First-principles data

| compound | case | method | remark | result |
|---|---|---|---|---|
| amorphous In-Ga-Zn-O (In:Ga:Zn = 1:4:1) | Ga atom (bonded to 4 O; 2.73 Å from the defect) at an O vacancy holding one H (charge -1; as H on metal; the missing O was bonded to 3 Ga; nearest metals Ga at 1.6 Å, Ga at 1.7 Å, Ga at 2.1 Å, Ga at 3.4 Å and Ga at 3.5 Å) | LAK on r²SCAN geometries | such values missed their lab check; a learned potential made the glass; metals trap two of the electrons, and in HSE06 such forms are almost never as stable as charge +1 | ⁷¹Ga quadrupole coupling C_Q (eQV_zz/h) 15.2 MHz |
| amorphous In-Ga-Zn-O (In:Ga:Zn = 3:2:1) | Ga atom (bonded to 5 O; 3.98 Å from the defect) at an O vacancy holding one H (charge +1; as H on metal; the missing O was bonded to 2 In, 1 Ga and 1 Zn; nearest metals Ga at 1.8 Å, Zn at 2.1 Å, In at 2.2 Å, In at 2.5 Å and In at 3.4 Å) | DFT-r2SCAN | such values missed their lab check; a learned potential made the glass | ⁷¹Ga quadrupole coupling C_Q (eQV_zz/h) -13.5 MHz; η (EFG) 0.12 |
| amorphous indium gallium oxide with an atomic In:Ga ratio of 1:2 | Ga atom (bonded to 4 O at 1.81 to 1.95 Å), non-defective cell, melt-quench realization 6 | r²SCAN with semicore states | such values missed their lab check; a learned potential made the glass | ⁷¹Ga quadrupole coupling C_Q (eQV_zz/h) -24.6 MHz |
| amorphous gallium zinc oxide with an atomic Ga:Zn ratio of 1:2 | Ga atom (bonded to 4 O; 4.00 Å from the defect) at interstitial H (charge -1; as a hydroxyl; nearest metals Ga at 2.4 Å, Zn at 2.5 Å, Zn at 2.5 Å, Zn at 2.7 Å and Zn at 2.7 Å) | LAK on r²SCAN geometries | such values missed their lab check; a learned potential made the glass; metals trap two of the electrons, and in HSE06 such forms are almost never as stable as charge +1; includes a lasting rearrangement of the glass | ⁷¹Ga quadrupole coupling C_Q (eQV_zz/h) -20.7 MHz |
| amorphous indium gallium oxide with an atomic In:Ga ratio of 1:5 | Ga atom (bonded to 5 O at 1.86 to 2.21 Å), non-defective cell, melt-quench realization 6 | r²SCAN with semicore states | such values missed their lab check; a learned potential made the glass; the sign means little, as η is near 1 | ⁷¹Ga quadrupole coupling C_Q (eQV_zz/h) -21.9 MHz |
| amorphous Ga-Zn oxide (Ga:Zn = 5:1) | Ga atom (bonded to 4 O; 3.90 Å from the defect) at an O vacancy holding one H (charge -1; as H on metal; the missing O was bonded to 3 Ga; nearest metals Ga at 1.8 Å, Ga at 1.8 Å, Ga at 2.5 Å, Ga at 3.4 Å and Ga at 3.7 Å) | HSE06 on r²SCAN geometries | such values missed their lab check; a learned potential made the glass; metals trap two of the electrons | ⁷¹Ga quadrupole coupling C_Q (eQV_zz/h) 11.3 MHz |
| amorphous indium gallium oxide with an atomic In:Ga ratio of 1:1 | Ga atom (bonded to 4 O at 1.83 to 1.87 Å), non-defective cell, melt-quench realization 8 | LAK on r²SCAN geometries | such values missed their lab check; a learned potential made the glass | ⁷¹Ga quadrupole coupling C_Q (eQV_zz/h) -17.4 MHz |
| amorphous gallium zinc oxide with an atomic Ga:Zn ratio of 1:1 | Ga atom (bonded to 4 O; 3.34 Å from the defect) at interstitial H (charge +1; as a hydroxyl; nearest metals Zn at 2.3 Å, Zn at 2.3 Å, Ga at 2.4 Å, Zn at 2.5 Å and Ga at 3.0 Å) | LAK on r²SCAN geometries | such values missed their lab check; a learned potential made the glass; the sign means little, as η is near 1 | ⁷¹Ga quadrupole coupling C_Q (eQV_zz/h) 20.0 MHz |
| Ga2O3 in the amorphous phase | Ga atom (bonded to 4 O; 3.71 Å from the defect) at an O vacancy holding one H (charge -1; as H on metal; the missing O was bonded to 3 Ga; nearest metals Ga at 1.7 Å, Ga at 1.9 Å, Ga at 2.1 Å, Ga at 3.1 Å and Ga at 3.3 Å) | LAK on r²SCAN geometries | such values missed their lab check; a learned potential made the glass; metals trap two of the electrons; includes a lasting rearrangement of the glass | ⁷¹Ga quadrupole coupling C_Q (eQV_zz/h) -15.1 MHz |
| amorphous In-Ga-Zn-O (In:Ga:Zn = 2:3:1) | Ga atom (with a share of the trapped electrons; neighbours O at 1.90, 1.93 and 1.95 Å; nearest metal In at 2.60 Å; 1.97 Å from the defect) at an O vacancy holding one H (charge -1; as H on metal; the missing O was bonded to 1 In, 2 Ga and 1 Zn; nearest metals In at 1.6 Å, Ga at 2.0 Å, Ga at 2.1 Å, Zn at 2.7 Å and Ga at 3.5 Å) | LAK on r²SCAN geometries | such values missed their lab check; a learned potential made the glass; it may ionize in a larger cell; metals trap two of the electrons, and in HSE06 such forms are almost never as stable as charge +1 | ⁷¹Ga quadrupole coupling C_Q (eQV_zz/h) -24.6 MHz; η (EFG) 0.63 |
| amorphous gallium zinc oxide with an atomic Ga:Zn ratio of 2:1 | Ga atom (bonded to 4 O at 1.82 to 1.87 Å), non-defective cell, melt-quench realization 7 | r²SCAN with semicore states | such values missed their lab check; a learned potential made the glass | ⁷¹Ga quadrupole coupling C_Q (eQV_zz/h) -16.1 MHz |
| amorphous indium gallium oxide with an atomic In:Ga ratio of 2:1 | Ga atom (neighbours O at 1.88, 1.90, 1.95 and 2.18 Å; H at 1.68 Å; nearest metal In at 3.14 Å; 1.68 Å from the defect) at interstitial H (charge -1; as H on metal; nearest metals Ga at 1.7 Å, In at 1.9 Å, Ga at 3.0 Å, In at 3.2 Å and In at 3.4 Å) | LAK on r²SCAN geometries | such values missed their lab check; a learned potential made the glass; the structure isn't a minimum in HSE06; usually not the lowest form at this charge | ⁷¹Ga quadrupole coupling C_Q (eQV_zz/h) 27.7 MHz; η (EFG) 0.80 |
| a-InGaZnO4 model prepared by cooling at 3 K/ps | Ga atom (bonded to 4 O; 3.19 Å from the defect) at an O vacancy holding one H (charge -1; as H on metal; the missing O was bonded to 1 In, 1 Ga and 1 Zn; nearest metals Ga at 1.6 Å, In at 1.9 Å, Zn at 1.9 Å, Ga at 3.2 Å and In at 3.5 Å) | HSE06 on r²SCAN geometries | such values missed their lab check; a learned potential made the glass; metals trap two of the electrons, and in HSE06 such forms are almost never as stable as charge +1; includes a lasting rearrangement of the glass | ⁷¹Ga quadrupole coupling C_Q (eQV_zz/h) 16.6 MHz |
| amorphous In-Ga-Zn-O (In:Ga:Zn = 1:3:2) | Ga atom (with a share of the trapped electrons; neighbours O at 1.84, 1.85 and 1.90 Å; nearest metal Ga at 2.66 Å; 1.54 Å from the defect) at an O vacancy (charge 0; the missing O was bonded to 2 Ga and 1 Zn; nearest metals Ga at 1.5 Å, Ga at 1.6 Å, Zn at 1.9 Å, Ga at 3.5 Å and Zn at 3.5 Å) | HSE06 on r²SCAN geometries | such values missed their lab check; a learned potential made the glass | ⁷¹Ga quadrupole coupling C_Q (eQV_zz/h) 8.5 MHz; η (EFG) 0.56 |
| amorphous gallium zinc oxide with an atomic Ga:Zn ratio of 1:5 | Ga atom (bonded to 4 O; 3.80 Å from the defect) at an O vacancy (charge 0; the missing O was bonded to 1 Ga and 3 Zn; nearest metals Ga at 1.6 Å, Zn at 1.7 Å, Zn at 2.6 Å, Zn at 2.8 Å and Ga at 3.2 Å) | LAK on r²SCAN geometries | such values missed their lab check; a learned potential made the glass | ⁷¹Ga quadrupole coupling C_Q (eQV_zz/h) -8.6 MHz |
| amorphous In-Ga-Zn-O (In:Ga:Zn = 2:1:1) | Ga atom (bonded to 4 O and 1 H; to 5 O without the defect; 2.02 Å from the defect) at an O vacancy holding one H (charge -1; as H on metal; the missing O was bonded to 1 In and 2 Ga; nearest metals Ga at 1.9 Å, Ga at 2.0 Å, In at 2.3 Å, In at 3.0 Å and Zn at 3.5 Å) | DFT-r2SCAN | such values missed their lab check; a learned potential made the glass; it may ionize in a larger cell; metals trap two of the electrons, and in HSE06 such forms are almost never as stable as charge +1 | ⁷¹Ga quadrupole coupling C_Q (eQV_zz/h) 30.6 MHz; η (EFG) 0.26 |